Ca2USb2O10 (C2/m) by SevenNet-0 (machine-learned potential) -> volume 14.7 Å³/atom
TiPtNiMg intermetallic (F-43m) by PBEsol -> density of states within about 0.2 eV of the Fermi level 0.778 states/eV per atom, mean Fermi velocity 3.698 10⁵ m/s
Al5GaP5As (Pmm2) by HSE06 -> volume 20.9 Å³/atom
MgCdCu3Ga intermetallic (P63mc) by PBEsol -> density of states within about 0.4 eV of the Fermi level 0.199 states/eV per atom
lead magnesium zinc telluride PbMg2ZnTe4 (Pmm2), in the unit cell of HgMg2ZnTe4 by r²SCAN -> calculated band gap 1.00 eV
ordered Mo0.25W0.75Te2 (P-1) by rVV10 -> energy of formation -0.05 eV/atom
Ag2Co5Cu intermetallic (Cmmm) by HSE06 -> net moment 1.22 μB/atom
Ba2GaBi2 (Cmc21) by PET-MAD-S 1.6 (machine-learned potential) (remark: without LO-TO splitting) -> top optical phonon 134 cm-1
GeBi2Se4, atomically thin sheet by r²SCAN (remark: doubtful) -> electron affinity 4.72 eV
Cu2TeI6 (R-3) by PET-MAD-S 1.6+D3(BJ) (machine-learned potential) -> lowest optical phonon at the zone centre (negative if imaginary) 34.05 cm⁻¹
ordered RuSi0.5Ge0.5 (P-3m1) by WC (remark: doubtful: it includes the strain energy of another functional's geometry) -> energy of formation -0.44 eV/atom
Nb6AlPb (Pm-3) by r2SCAN+SOC -> density of states within about 0.2 eV of the Fermi level 1.339 states/eV per atom
CSe (Pnma), at a pressure of 0.5 GPa by HLE17 -> median energy of the optical transitions 5.048 eV
C16H11BrO (P21/c), at a pressure of 1.5 GPa by vdW-DF2 -> calculated band gap 1.87 eV
magnesium silver tin selenide MgAg2SnSe4 (I-42m) by HSE06 -> calculated smallest direct gap 1.030 eV
Nb2Cu3 intermetallic (P4/nmm) by MS-PBEl -> calculated band gap 0.00 eV
TaVPt8 (Cmmm) by PBEsol -> volume 15.0 Å³/atom
LaY4In5 (P4/mmm) by HSE06 -> density of states within about 0.2 eV of the Fermi level 0.366 states/eV per atom
NaCu2LaP2 (P-3m1) by PBEsol -> density of states within about 0.2 eV of the Fermi level 0.136 states/eV per atom
La2CuIrAs2O2 (P-4m2), under biaxial strain of -4.5% in the (001) plane by TM -> density of states within about 0.2 eV of the Fermi level 0.515 states/eV per atom
Hf3Pb intermetallic (Pm-3n) by SOGGA -> density of states within about 0.2 eV of the Fermi level 1.201 states/eV per atom
Sc3Cu2Li intermetallic (P4/mmm), in the unit cell of Sc3Cu2Zn by PET-OMAD-S (machine-learned potential) -> bulk modulus 68 GPa
AuSn2Bi intermetallic (P21/m) by PET-OMat-S (machine-learned potential) -> energy of formation -0.05 eV/atom
LiGa2PSe2 (I-4m2) by HSE06 -> onset of strong absorption (10 per μm) 3.496 eV, reflectance at 589 nm 21.15 %, refractive index at 589 nm 2.703, extinction coefficient at 589 nm 0.000, refractive index at 193 nm 2.433, extinction coefficient at 193 nm 1.913